crystal  space group  system  functional  computed band gap [eV]
Ru2CoNiGe4  Cm  (010) surface, 7.5 Å film  PBEsol  0.00